DFT results

[PBEsol] CaFeIrP2 [I-4m2], S substituting for P, 1 in 10 (remark: doubtful: it relaxed to a cell whose proportions differ from the given one's by over 8%): density of states within about 0.4 eV of the Fermi level = 0.505 states/eV per atom
[HSE06] Br2Cl4Rb2Zr [No. 12], (010) facet, 7.2 Å film: ionization energy = 7.8 eV
[MACE-MPA-0 (machine-learned potential)] barium scandium gold sulfide BaScAuS3 [No. 11], (010) facet, 5.9 Å film: surface energy = 0.6 J/m2
[r2SCAN] SeTe5Zn6 [No. 8], Hg_Zn (site 3 of 6), 1 in 18: lattice constant a = 15.91 Å, lattice constant b = 4.282 Å, lattice constant c = 10.23 Å, mean distance from the doped site to its 4 nearest neighbours = 2.765 Å, change in volume per atom = 1.293 %